{"compound": "amorphous In-Ga-Zn oxide (In:Ga:Zn = 2:1:3)", "system": "Ga atom (bonded to 5 O; 2.44 Å from the defect) at an O vacancy (charge +2; the missing O was bonded to 2 Ga and 2 Zn; nearest metals Ga at 1.9 Å, Zn at 2.4 Å, Ga at 2.4 Å, Zn at 2.5 Å and Zn at 3.6 Å)", "method": "r²SCAN", "remark": "not checked against measurements; a learned potential made the glass; includes a lasting rearrangement of the glass; without the cell's charged background, about 0.2 eV higher per unit of positive charge; with the core hole its sign may differ", "initial-state Ga 1s binding-energy shift (relative to its element's mean in the defect-free film) [eV]": 0.48, "initial-state Ga 1s binding-energy shift (relative to the same atom without the defect) [eV]": 0.30}
{"compound": "amorphous In-Ga-O with In:Ga = 2:1", "system": "Ga atom (bonded to 4 O; 2.51 Å from the defect) at an O vacancy with one H 4.4 Å away (charge +1; as H on metal; the missing O was bonded to 1 In and 2 Ga; the metals nearest to the vacant site are Ga at 2.1 Å, Ga at 2.5 Å, In at 2.7 Å, In at 3.1 Å and Ga at 3.2 Å)", "method": "r²SCAN", "remark": "not checked against measurements; a learned potential made the glass; without the cell's charged background, about 0.2 eV higher per unit of positive charge; with the core hole its sign may differ", "initial-state Ga 1s binding-energy shift (relative to its element's mean in the defect-free film) [eV]": 0.41, "initial-state Ga 1s binding-energy shift (relative to the same atom without the defect) [eV]": 0.46}
{"compound": "amorphous indium gallium zinc oxide with an atomic ratio of In:Ga:Zn = 1:1:2", "system": "Ga atom (bonded to 4 O; 3.73 Å from the defect) (the lower in shift of 2 such) at an O vacancy with one H 4.8 Å away (charge -1; as H on metal; the missing O was bonded to 1 In and 2 Zn; the metals nearest to the vacant site are In at 1.4 Å, Zn at 2.0 Å, Zn at 2.5 Å, Zn at 3.1 Å and Zn at 3.3 Å)", "method": "r²SCAN", "remark": "not checked against measurements; a learned potential made the glass; metals trap two of the electrons, and in HSE06 such forms are almost never as stable as charge +1; without the cell's charged background, about 0.2 eV higher per unit of positive charge; with the core hole its sign may differ", "initial-state Ga 1s binding-energy shift (relative to its element's mean in the defect-free film) [eV]": -0.02, "initial-state Ga 1s binding-energy shift (relative to the same atom without the defect) [eV]": 0.12}
{"compound": "amorphous Ga2O3", "system": "Ga atom (bonded to 5 O; to 4 O without the defect; 2.31 Å from the defect) at interstitial H (charge +1; as a hydroxyl; nearest metals Ga at 2.3 Å, Ga at 2.6 Å, Ga at 2.7 Å, Ga at 2.7 Å and Ga at 2.9 Å)", "method": "r²SCAN", "remark": "not checked against measurements; a learned potential made the glass; without the cell's charged background, about 0.2 eV higher per unit of positive charge; with the core hole its sign may differ", "initial-state Ga 1s binding-energy shift (relative to its element's mean in the defect-free film) [eV]": 0.17, "initial-state Ga 1s binding-energy shift (relative to the same atom without the defect) [eV]": 0.32}
{"compound": "amorphous In-Ga oxide (In:Ga = 1:5)", "system": "Ga atom (bonded to 4 O; 3.12 Å from the defect) at an O vacancy with one H 4.1 Å away (charge +1; as H on metal; the missing O was bonded to 3 Ga; the metals nearest to the vacant site are Ga at 2.2 Å, Ga at 2.6 Å, Ga at 2.9 Å, Ga at 3.1 Å and Ga at 3.1 Å)", "method": "r²SCAN", "remark": "not checked against measurements; a learned potential made the glass; without the cell's charged background, about 0.2 eV higher per unit of positive charge; with the core hole its sign may differ", "initial-state Ga 1s binding-energy shift (relative to its element's mean in the defect-free film) [eV]": 0.24, "initial-state Ga 1s binding-energy shift (relative to the same atom without the defect) [eV]": 0.21}
{"compound": "amorphous Ga-Zn oxide (Ga:Zn = 1:1)", "system": "Ga atom (bonded to 4 O; 3.22 Å from the defect) at an O vacancy holding one H (charge +1; as H on metal; the missing O was bonded to 1 Ga and 2 Zn; nearest metals Zn at 1.6 Å, Zn at 1.9 Å, Ga at 2.8 Å, Ga at 3.2 Å and Ga at 3.4 Å)", "method": "r²SCAN", "remark": "not checked against measurements; a learned potential made the glass; includes a lasting rearrangement of the glass; without the cell's charged background, about 0.2 eV higher per unit of positive charge; with the core hole its sign may differ", "initial-state Ga 1s binding-energy shift (relative to its element's mean in the defect-free film) [eV]": 0.11, "initial-state Ga 1s binding-energy shift (relative to the same atom without the defect) [eV]": 0.02}
{"compound": "amorphous Ga-Zn oxide (Ga:Zn = 2:1)", "system": "Ga atom (with a share of the trapped electrons; neighbours O at 1.93, 1.94 and 1.96 Å; nearest metal Ga at 2.58 Å; 3.93 Å from the defect) at interstitial H (charge -1; as a hydroxyl; nearest metals Ga at 2.5 Å, Zn at 2.5 Å, Zn at 2.5 Å, Ga at 3.0 Å and Ga at 3.0 Å)", "method": "r²SCAN", "remark": "not checked against measurements; a learned potential made the glass; metals trap two of the electrons; includes a lasting rearrangement of the glass; without the cell's charged background, about 0.2 eV higher per unit of positive charge; with the core hole its sign may differ", "initial-state Ga 1s binding-energy shift (relative to its element's mean in the defect-free film) [eV]": 0.43, "initial-state Ga 1s binding-energy shift (relative to the same atom without the defect) [eV]": 0.09}
{"compound": "amorphous indium gallium zinc oxide with an atomic ratio of In:Ga:Zn = 1:4:1", "system": "Ga atom (bonded to 4 O; 3.78 Å from the defect) at an O vacancy holding one H (charge -1; as H on metal; the missing O was bonded to 1 In, 2 Ga and 1 Zn; nearest metals Zn at 2.1 Å, In at 2.2 Å, Ga at 2.2 Å, Ga at 2.8 Å and Zn at 3.1 Å)", "method": "r²SCAN", "remark": "not checked against measurements; a learned potential made the glass; it may ionize in a larger cell; metals trap two of the electrons, and in HSE06 such forms are almost never as stable as charge +1; without the cell's charged background, about 0.2 eV higher per unit of positive charge; with the core hole its sign may differ", "initial-state Ga 1s binding-energy shift (relative to its element's mean in the defect-free film) [eV]": -0.09, "initial-state Ga 1s binding-energy shift (relative to the same atom without the defect) [eV]": 0.09}
{"compound": "amorphous In-Ga-Zn oxide (In:Ga:Zn = 1:3:6)", "system": "Ga atom (bonded to 4 O; 3.81 Å from the defect) at an O vacancy (charge +2; the missing O was bonded to 1 Ga and 3 Zn; nearest metals Zn at 2.0 Å, Zn at 2.0 Å, Ga at 2.2 Å, Zn at 2.8 Å and Ga at 3.0 Å)", "method": "r²SCAN", "remark": "not checked against measurements; a learned potential made the glass; includes a lasting rearrangement of the glass; without the cell's charged background, about 0.2 eV higher per unit of positive charge; with the core hole its sign may differ", "initial-state Ga 1s binding-energy shift (relative to its element's mean in the defect-free film) [eV]": -0.19, "initial-state Ga 1s binding-energy shift (relative to the same atom without the defect) [eV]": -0.36}
{"compound": "amorphous indium gallium zinc oxide with an atomic ratio of In:Ga:Zn = 2:3:1", "system": "Ga atom (bonded to 4 O; 3.59 Å from the defect) at an O vacancy with one H 2.9 Å away (charge -1; as H on metal; the missing O was bonded to 1 In and 2 Ga; the metals nearest to the vacant site are Ga at 1.4 Å, Ga at 1.6 Å, In at 2.2 Å, Ga at 2.8 Å and Ga at 3.5 Å)", "method": "r²SCAN", "remark": "not checked against measurements; a learned potential made the glass; metals trap two of the electrons, and in HSE06 such forms are almost never as stable as charge +1; without the cell's charged background, about 0.2 eV higher per unit of positive charge; with the core hole its sign may differ", "initial-state Ga 1s binding-energy shift (relative to its element's mean in the defect-free film) [eV]": 0.04, "initial-state Ga 1s binding-energy shift (relative to the same atom without the defect) [eV]": 0.03}
{"compound": "amorphous In-Ga-O with In:Ga = 1:1", "system": "Ga atom (bonded to 4 O; 2.43 Å from the defect) at interstitial H (charge +1; as a hydroxyl; nearest metals Ga at 2.4 Å, Ga at 2.5 Å, Ga at 2.5 Å, Ga at 2.6 Å and In at 3.2 Å)", "method": "r²SCAN", "remark": "not checked against measurements; a learned potential made the glass; without the cell's charged background, about 0.2 eV higher per unit of positive charge; with the core hole its sign may differ", "initial-state Ga 1s binding-energy shift (relative to its element's mean in the defect-free film) [eV]": -0.19, "initial-state Ga 1s binding-energy shift (relative to the same atom without the defect) [eV]": 0.21}
{"compound": "amorphous Ga-Zn oxide (Ga:Zn = 5:1)", "system": "Ga atom (with a share of the trapped electrons; neighbours O at 1.83, 1.90 and 1.95 Å; nearest metal Ga at 2.43 Å; 3.82 Å from the defect) at interstitial H (charge -1; as a hydroxyl; nearest metals Ga at 2.4 Å, Ga at 2.5 Å, Ga at 2.8 Å, Ga at 3.0 Å and Ga at 3.2 Å)", "method": "r²SCAN", "remark": "not checked against measurements; a learned potential made the glass; metals trap two of the electrons; includes a lasting rearrangement of the glass; without the cell's charged background, about 0.2 eV higher per unit of positive charge; with the core hole its sign may differ", "initial-state Ga 1s binding-energy shift (relative to its element's mean in the defect-free film) [eV]": -0.64, "initial-state Ga 1s binding-energy shift (relative to the same atom without the defect) [eV]": -0.30}